Simulation summary

potassium sodium iridium oxide K2Na2IrO4 (P2_1/c)
functional: DFT-r2SCAN
hole effective mass along the b axis: 27 m0

C18H8B2N4O4 (P-1)
functional: r²SCAN+rVV10
effective hole mass along a direction 18 degrees from the crystallographic b axis: 0.51 m0
[011] hole mass: 2.1 m0

strontium silver phosphide Sr2AgP (R-3m)
functional: r²SCAN+rVV10
m_h* (ab plane): 4.7 m0
hole mass parallel to the c-axis: 6.3 m0

indium uranium tin oxide In2USnO8 (Cmmm)
functional: DFT-r2SCAN
m_h* (∥ a): 1.8 m0
hole mass parallel to the c-axis: 2.0 m0
hole effective mass along the b axis: 9.1 m0

ytterbium nickel oxide YbNiO3 (P2_1/c)
functional: r²SCAN+U
hole effective mass at 16° from the c* axis: 0.65 m0
hole effective mass along the b axis: 1.2 m0
effective hole mass along a direction 16° from the a axis: 1.7 m0

Ca2SnO2Se2 (C2/m)
functional: DFT-r2SCAN
hole effective mass along the b axis: 0.32 m0
hole mass parallel to the c-axis: 0.82 m0
hole effective mass along a*: 5.8 m0

SiTe2 (Ibam)
functional: r²SCAN+rVV10
hole effective mass along the b axis: 0.74 m0
hole mass parallel to the c-axis: 0.86 m0
m_h* (∥ a): 1.2 m0

magnesium nickel cobalt oxide MgNiCo3O8 (R-3m)
functional: r²SCAN+U
m_h* (ab plane): 4.6 m0
hole mass parallel to the c-axis: 1.7 m0